First-principles data

Crystal	Space group	Theory	Hole effective mass in the lightest direction [m0]	Hole effective mass in the heaviest direction [m0]	Hole density-of-states effective mass [m0]	Vertical energy spacing from the valence band edge to the next band below [eV]	Closest approach in energy of the top valence band to the next lower band around the VBM [eV]	Splitting between the spin-up and spin-down valence band maxima [eV]
CaYNiFeO6	Pc	r2SCAN+U	0.34	0.80	0.71	0.06	0.00	0.71